Simulation summary

Crystal, Space group, System, Theory, Remark, High-frequency dielectric constant ε∞, measured
rhombohedral KIO3, -, geometry from r2SCAN plus rVV10 nonlocal correlation, DFT-r2SCAN, -, 3.62, -
BaCuB2O5, C2, -, PBEsol+U, on the crystal relaxed again in that, 3.23, -
magnesite (MgCO3), R-3c, -, PBE+D3, -, 2.78, -
anglesite (PbSO4), "Pnma, orthorhombic", -, HSEsol, -, 3.42, -
alpha-NbO2, I41/a, -, revPBE, -, 11.9, "electronic permittivity 7.4 (low-temperature tetragonal, along c, 298 K, IR reflectance oscillator fit)"
Li2SO4·H2O, "P21, monoclinic", -, r2SCANh, -, 2.16, -
LiZnPO4, Cc, -, revPBE+D3, -, 2.71, -
CdSnP2 chalcopyrite, -, geometry from r2SCAN plus rVV10 nonlocal correlation, DFT-HSE06, on the structure from r²SCAN+rVV10, 9.74, "electronic permittivity 10 (chalcopyrite, 300 K, unpolarized, infrared)"
Ca4PrO(BO3)3, "Cm, monoclinic", -, HSE06+D3, -, 2.93, -
bixbyite In2O3, "Ia-3, cubic", -, PBE+D3, -, 4.91, electronic permittivity 3.95
NaCl, -, with r2SCAN cell and atomic positions, DFT-HSE06, on the structure from r²SCAN, 2.40, electronic permittivity 2.32 (squared refractive index extrapolated from visible to infinite wavelength)
spinel CdCr2Se4, "Fd-3m, cubic", using r2SCAN+D4 cell and atomic positions, DFT-HSE06, on the structure from r²SCAN+D4, 8.75, "electronic permittivity 9 (spinel, 300 K)"